* GaAl2Ag3Au3Y3 (Imm2, no. 44): r2SCAN+SOC (remark: doubtful: it includes the strain energy of another functional's geometry) mixing enthalpy with respect to F-43m YAuAgAl and F-43m YAuAgGa -7.353 meV atom⁻¹